When Pna21 MgSiN2(100) on P63mc GaN(10-10) is calculated with r²SCAN+rVV10, the work of interfacial separation is 3.99 J m-2, the shortest nearest-neighbour distance across the interface is 1.79 Å and the interface dipole potential step ΔV is -0.819 eV.
We ran r²SCAN+rVV10 on fcc Cu(100) on top of cubic NaF(100) (remark: this method failed a lab check: work of separation) and found that its work of interfacial separation is 0.380 J m-2.
We ran r²SCAN+rVV10 on tetragonal BaHfN2(001) on top of B3 BeTe(110) and found that its work of interfacial separation is 0.307 J m-2, its shortest nearest-neighbour distance across the interface is 3.62 Å and its interface dipole potential step ΔV is -1.39 eV.
When hexagonal TaSi2(0001) on top of ReO3-type ScF3(100), fit 2 is calculated with r²SCAN+rVV10 (remark: this method failed a lab check: work of separation), the work of interfacial separation is 0.688 J m-2.
When cubic GaN(110) on top of cubic SiGe(110) is calculated with r²SCAN+rVV10, the work of interfacial separation is 2.36 J m-2, the shortest nearest-neighbour distance across the interface is 1.78 Å and the interface dipole potential step ΔV is -0.713 eV.
We ran r²SCAN+rVV10 on 4H-CdBr2(0001) [4H polytype] on top of orthorhombic Ag2BaSnS4(010) and found that its work of interfacial separation is 0.182 J m-2, its shortest nearest-neighbour distance across the interface is 3.56 Å and its interface dipole potential step ΔV is -0.0611 eV.
When orthorhombic MgSiN2(100) on top of orthorhombic ScAlN2(010) [wurtzite (10-10)] is calculated with r²SCAN+rVV10, the work of interfacial separation is 3.82 J m-2, the shortest nearest-neighbour distance across the interface is 1.82 Å and the interface dipole potential step ΔV is 1.92 eV.
We ran r²SCAN+rVV10 on trigonal CaZn2As2(10-11) on top of hexagonal ZnO(10-10) and found that its work of interfacial separation is 1.13 J m-2, its shortest nearest-neighbour distance across the interface is 2.00 Å and its interface dipole potential step ΔV is -0.442 eV.